DFT results

r²SCAN+rVV10 run on SbAs2 [C2/m] finished: wavelength at the reflectance minimum = 570 nm, reflectivity at the bottom of the spectral dip = 37 %
r²SCAN run on SnMg₅Y₆ [Cmmm] finished: wavelength at the reflectance minimum = 490 nm, reflectivity at the bottom of the spectral dip = 51 %
r²SCAN run on PaRuPH [P4/nmm] finished: wavelength at the reflectance minimum = 570 nm, reflectivity at the bottom of the spectral dip = 46 %
r²SCAN run on Sr₅Si₆ [Cmmm] finished: wavelength at the reflectance minimum = 730 nm, reflectivity at the bottom of the spectral dip = 26 %
r²SCAN run on Zn₉Sc₂Y [R3̄m] finished: wavelength at the reflectance minimum = 480 nm, reflectivity at the bottom of the spectral dip = 45 %
r²SCAN run on Sn₄Ag₄Pr₃ [Immm] finished: wavelength at the reflectance minimum = 630 nm, reflectivity at the bottom of the spectral dip = 47 %
r²SCAN run on Zn₅MgCa₄ [P4/mmm] finished: wavelength at the reflectance minimum = 570 nm, reflectivity at the bottom of the spectral dip = 57 %
r²SCAN run on Zr4Ru5Al [P4/mmm] finished: wavelength at the reflectance minimum = 620 nm, reflectivity at the bottom of the spectral dip = 49 %
r²SCAN run on GaMoHf₂ [P4/mmm] finished: wavelength at the reflectance minimum = 620 nm, reflectivity at the bottom of the spectral dip = 47 %
r²SCAN run on KPbC₂O₆ [C2/c] finished: wavelength at the reflectance minimum = 640 nm, reflectivity at the bottom of the spectral dip = 4 %
r²SCAN run on Sr2CaPt2 [P4/mbm] finished: wavelength at the reflectance minimum = 410 nm, reflectivity at the bottom of the spectral dip = 36 %
r²SCAN run on Sn₂Ta [Fddd] finished: wavelength at the reflectance minimum = 440 nm, reflectivity at the bottom of the spectral dip = 48 %
r²SCAN run on B2 RuV finished: wavelength at the reflectance minimum = 520 nm, reflectivity at the bottom of the spectral dip = 56 %
r²SCAN+U+rVV10 run on PdCu₂K₃Br₉ [P3̄m1] finished: wavelength at the reflectance minimum = 420 nm, reflectivity at the bottom of the spectral dip = 2 %
r²SCAN run on AlGa₄Mg₅ [P4/mmm] finished: wavelength at the reflectance minimum = 740 nm, reflectivity at the bottom of the spectral dip = 70 %
r²SCAN run on AuCo₄Nb [F4̄3m] finished: wavelength at the reflectance minimum = 530 nm, reflectivity at the bottom of the spectral dip = 55 %
r²SCAN run on La2C3 [I-43d] finished: wavelength at the reflectance minimum = 580 nm, reflectivity at the bottom of the spectral dip = 35 %
r²SCAN run on YPtGa2 [Cmcm] finished: wavelength at the reflectance minimum = 460 nm, reflectivity at the bottom of the spectral dip = 46 %
r²SCAN run on Rh₃NbZr₄ [P4/mmm] finished: wavelength at the reflectance minimum = 420 nm, reflectivity at the bottom of the spectral dip = 44 %
r²SCAN run on Ti2IrPdCu2Ga2 [P-4m2] finished: wavelength at the reflectance minimum = 470 nm, reflectivity at the bottom of the spectral dip = 41 %
r²SCAN run on AlZr₂ [I4/mcm] finished: wavelength at the reflectance minimum = 670 nm, reflectivity at the bottom of the spectral dip = 49 %
r²SCAN run on Mg₂Ca [Fd3̄m] finished: wavelength at the reflectance minimum = 440 nm, reflectivity at the bottom of the spectral dip = 53 %
r²SCAN+rVV10 run on La2YSe3 [P-3m1] finished: wavelength at the reflectance minimum = 400 nm, reflectivity at the bottom of the spectral dip = 7 %
r²SCAN run on Al₃GaRh₂Sc₂ [Cm] finished: wavelength at the reflectance minimum = 480 nm, reflectivity at the bottom of the spectral dip = 45 %
r²SCAN+rVV10 run on TiPd₃Se₄ [P4̄3m] finished: wavelength at the reflectance minimum = 570 nm, reflectivity at the bottom of the spectral dip = 14 %
r²SCAN+rVV10 run on Ta₂TeS₃ [Imm2] finished: wavelength at the reflectance minimum = 670 nm, reflectivity at the bottom of the spectral dip = 21 %
r²SCAN run on Cu₃PdSc₄ [P4/mmm] finished: wavelength at the reflectance minimum = 470 nm, reflectivity at the bottom of the spectral dip = 26 %
r²SCAN run on GaAuZr₄C₂ [P6̄m2] finished: wavelength at the reflectance minimum = 510 nm, reflectivity at the bottom of the spectral dip = 40 %
r²SCAN run on RhNiTiMg [F4̄3m] finished: wavelength at the reflectance minimum = 510 nm, reflectivity at the bottom of the spectral dip = 47 %
r²SCAN run on IrLa₂ [Pnma] finished: wavelength at the reflectance minimum = 560 nm, reflectivity at the bottom of the spectral dip = 43 %
r²SCAN run on MgAg6Zn [P4/mmm] finished: wavelength at the reflectance minimum = 410 nm, reflectivity at the bottom of the spectral dip = 50 %
r²SCAN run on Al₃ZnNi₄ [P4/mmm] finished: wavelength at the reflectance minimum = 490 nm, reflectivity at the bottom of the spectral dip = 38 %